We ran DFT (PBEsol) on As3B2Ga [Cmc21, orthorhombic] and found that its mixing energy relative to BAs and GaAs in the P63mc structure is 83.48 meV per atom. When ordered Hf0.5Ti0.5GeSi [C2, monoclinic] is calculated with DFT (PBE), the near-Fermi-level density of states (DOS, window half-width ≈ 0.2 eV) is 0.339 states/eV per atom.